Calculations on the band of the bend of OH bonded to Si (mixed with the Si-O stretch of OH bonded to Si; 3 modes per cell) at the reacting site after the step O-H* + O-HfBr3* → (O)2HfBr2* + HBr (earlier: HfBr4 binds at O-H and loses Br as HBr) on amorphous SiO2 with 4.1 OH per nm² (1.5 nm² cell) with DFT-PBEsol (remark: not checked against measurements; one small patch, and a learned potential made the glass; the product may have lower forms; less sure, as it couples to atoms that were held) yield an out-of-plane IR intensity per cell of 77 km/mol.